First-principles data

harmonic phonons (r2SCAN+U, with PBEsol+U's Born charges) run on ordered Hf0.5Ti0.5F3 (space group Fm-3m) finished: lowest optical phonon at Γ (negative if imaginary) by r2SCAN+U = 11 cm⁻¹, highest phonon at Γ without the LO shift by r2SCAN+U = 638 cm⁻¹, lowest phonon among the waves that double the cell (negative if imaginary) by r2SCAN+U = 13 cm⁻¹, most imaginary phonon (negative, or 0 if there is none) by r2SCAN+U = 0 cm⁻¹, top of the phonon spectrum by r2SCAN+U = 643 cm⁻¹, mean phonon frequency by r2SCAN+U = 258 cm⁻¹